DFT results

RhPtP (#54)
functional: DFT (r2SCAN)
mean Rh Bader volume: 15.1 Å3
mean Pt Bader volume: 17.4 Å3
mean P Bader volume: 11.5 Å3

BaZn2Al3 (#191)
functional: DFT (r2SCAN)
mean Ba Bader volume: 25.8 Å3
mean Zn Bader volume: 21.0 Å3
mean Al Bader volume: 18.9 Å3

Sr3Rh2Sb4 (#12)
functional: r2SCAN+rVV10
mean Sr Bader volume: 19.8 Å3
mean Rh Bader volume: 22.4 Å3
mean Sb Bader volume: 34.2 Å3

Y2NiPt4Al3 (#115)
functional: DFT (r2SCAN)
mean Y Bader volume: 15.2 Å3
mean Ni Bader volume: 13.9 Å3
mean Pt Bader volume: 28.2 Å3
mean Al Bader volume: 6.7 Å3

YbCl2 (Pbca)
functional: DFT (r2SCAN)
mean Yb Bader volume: 16.5 Å3
mean Cl Bader volume: 29.0 Å3

Sr3Ag7Ge4 (#12)
functional: DFT (r2SCAN)
mean Sr Bader volume: 18.7 Å3
mean Ag Bader volume: 22.1 Å3
mean Ge Bader volume: 23.3 Å3

La2MgIr4Sb3 (P-4m2)
functional: DFT (r2SCAN)
mean La Bader volume: 21.5 Å3
mean Mg Bader volume: 5.8 Å3
mean Ir Bader volume: 25.2 Å3
mean Sb Bader volume: 20.9 Å3

Y7Ir2Te2 (#44)
functional: DFT (r2SCAN)
mean Y Bader volume: 19.4 Å3
mean Ir Bader volume: 40.9 Å3
mean Te Bader volume: 40.0 Å3

HfNiPtGa (#216)
functional: DFT (r2SCAN)
mean Hf Bader volume: 12.3 Å3
mean Ni Bader volume: 13.9 Å3
mean Pt Bader volume: 21.4 Å3
mean Ga Bader volume: 13.3 Å3

YNi3Ga2 (#191)
functional: DFT (r2SCAN)
mean Y Bader volume: 15.1 Å3
mean Ni Bader volume: 14.9 Å3
mean Ga Bader volume: 13.9 Å3

EuGd2O4 (#227)
functional: DFT (r2SCAN)
mean Eu Bader volume: 22.6 Å3
mean Gd Bader volume: 14.9 Å3
mean O Bader volume: 16.9 Å3

NbV2Pt (#131)
functional: DFT (r2SCAN)
mean Nb Bader volume: 14.2 Å3
mean V Bader volume: 11.7 Å3
mean Pt Bader volume: 23.3 Å3

Sr2PtAuP2 (#187)
functional: DFT (r2SCAN)
mean Sr Bader volume: 18.2 Å3
mean Pt Bader volume: 26.3 Å3
mean Au Bader volume: 26.1 Å3
mean P Bader volume: 23.2 Å3

YSc2AgO (P4/mmm)
functional: DFT (r2SCAN)
mean Y Bader volume: 16.1 Å3
mean Sc Bader volume: 13.2 Å3
mean Ag Bader volume: 37.1 Å3
mean O Bader volume: 12.3 Å3

Tm5Zr3Ni16As12 (P-62m)
functional: DFT (r2SCAN)
mean Tm Bader volume: 14.8 Å3
mean Zr Bader volume: 13.0 Å3
mean Ni Bader volume: 12.7 Å3
mean As Bader volume: 18.3 Å3

LiBaLaSe3 (#63)
functional: r2SCAN+rVV10
mean Li Bader volume: 3.6 Å3
mean Ba Bader volume: 28.2 Å3
mean La Bader volume: 21.8 Å3
mean Se Bader volume: 39.1 Å3

Rb2PbZnF6 (Fm-3m)
functional: DFT (r2SCAN)
mean Rb Bader volume: 25.9 Å3
mean Pb Bader volume: 20.3 Å3
mean Zn Bader volume: 8.4 Å3
mean F Bader volume: 15.6 Å3

Y10In3Sn3 (#189)
functional: DFT (r2SCAN)
mean Y Bader volume: 20.8 Å3
mean In Bader volume: 42.6 Å3
mean Sn Bader volume: 43.4 Å3

SrNi6P2 (Cmmm)
functional: DFT (r2SCAN)
mean Sr Bader volume: 18.1 Å3
mean Ni Bader volume: 11.6 Å3
mean P Bader volume: 19.4 Å3

Ba2Pd4Ga3Sn (P-4m2)
functional: DFT (r2SCAN)
mean Ba Bader volume: 25.1 Å3
mean Pd Bader volume: 23.3 Å3
mean Ga Bader volume: 17.9 Å3
mean Sn Bader volume: 23.1 Å3

WSb3(PO4)6 (#146)
functional: r2SCAN+U
mean W Bader volume: 8.5 Å3
mean Sb Bader volume: 12.1 Å3
mean P Bader volume: 2.8 Å3
mean O Bader volume: 16.5 Å3

SrAg2O3 (#59)
functional: DFT (r2SCAN)
mean Ag Bader volume: 17.9 Å3
mean Sr Bader volume: 16.4 Å3
mean O Bader volume: 13.3 Å3

Rb2UCl5F (#8)
functional: r2SCAN+U
mean Rb Bader volume: 30.1 Å3
mean U Bader volume: 18.6 Å3
mean Cl Bader volume: 35.6 Å3
mean F Bader volume: 19.7 Å3

Ti2CS (#194)
functional: DFT (r2SCAN)
mean Ti Bader volume: 8.7 Å3
mean C Bader volume: 13.5 Å3
mean S Bader volume: 19.0 Å3